DFT results

Within r²SCAN+D3(BJ), Hf2NbTe6 (C2/m) is found to have a ΔH_f of -0.8 eV/atom.
ZrCuLa3S7 (P63) (-1.2% (10-10) biaxial strain) was studied in DFT (PBEsol), where its calculated bandgap equals 1.8 eV.
Within PET-MAD-S 1.6 (machine-learned potential), GaMg2SbN4 (Pmc21) is found to have a polycrystalline transverse sound velocity of 3.892 km/s and a Debye temperature (elastic) of 547.9 K.
Tl2GeTe (I-42d) was studied in PET-OMat-S (machine-learned potential), where its Hill-averaged shear modulus G_H equals 13.85 GPa, its Young's modulus E in the Hill approximation equals 35.71 GPa, its c11 equals 38.49 GPa, its c12 equals 23.27 GPa, its c13 equals 22.36 GPa and its c33 equals 41.13 GPa.
alpha-Bi2SeO5 (Aem2) (+1.8% shear deformation between [001] and [100]) was studied in DD-RSH-CAM, where its calculated lowest direct band-gap energy E_dir equals 4.971 eV.
TaNi3 (P21/m) was studied in r2SCAN meta-GGA, where its calculated bandgap equals 0.0 eV.
Pb3MgSe2Te2 (Cmmm) was studied in MACE-MPA-0 (machine-learned potential), where its ΔH_f equals -0.6 eV/atom.
Within DFT-LDA, cubic Laves phase Pt2Pu is found to have a magnetic moment per atom of 1.7 μB/atom.
Within DFT (PBEsol), Cu2Co3Ba (P6/mmm) is found to have a polycrystalline transverse sound velocity of 2.310 km/s and a Debye temperature (elastic) of 312.8 K.
GaNi8Ge2 (Immm) was studied in r2SCAN meta-GGA, where its density of electronic states g(E) within roughly 0.4 eV on either side of the Fermi level equals 0.728 states/eV per atom, its Hill-averaged shear modulus G_H equals 72.67 GPa, its Young's modulus E in the Hill approximation equals 193.3 GPa, its ν_H equals 0.330, its polycrystalline longitudinal elastic wave velocity v_l equals 5.666 km/s and its polycrystalline transverse sound velocity equals 2.853 km/s.
Mg2Y3Al (P-3m1) was studied in r2SCAN meta-GGA, where its cell length a equals 5.273 Å, its cell parameter along the c axis equals 6.467 Å, its calculated density equals 3.651 g/cc and its ⟨d_NN⟩ equals 3.207 Å.
Within r2SCAN meta-GGA, Sc2Ca6O (Fm-3m) is found to have a volume of 31 Å^3/atom.